DD-PBE0 on HSE06 geometries run on hexagonal La2O3 (P-3m1), Ni on La's site, charge +1, spin 2, about Cs symmetry, nucleus: La with 7 O at 2.32 to 2.68 Å, 5.97 Å from the atom with the most spin (remark: hardly checked against measurements for such a metal; a lower, rearranged state exists; the isotropic part lacks core polarization) finished: isotropic ¹³⁹La hyperfine coupling a = -0.75 MHz, axial ¹³⁹La hyperfine coupling b (A∥ = a + 2b) = 7.01 MHz